First-principles data

An O atom (neighbours In at 2.07 Å (which has 5 O), Zn at 2.13 Å (5 O), In at 2.22 Å (5 O), In at 2.27 Å (5 O)) in a-InGaZnO₄ (low density, 4.75 g/cc) (melt-quench model no. 1, without defects, 1 eV smearing, energy calibration from the experimental ZnO peak position) was studied in r2SCAN with a full core hole (remark: not checked against measurements; a learned potential made the glass), where its σ_peak (O K-edge absorption, 1st of 4 peaks) equals 0.91 Mb, its O K-edge absorption cross section at the 2nd of 4 peaks equals 0.82 Mb, its σ_abs at the 3rd of 4 O K-edge peaks equals 0.43 Mb and its O K-edge absorption cross section at the 4th of 4 peaks equals 0.42 Mb.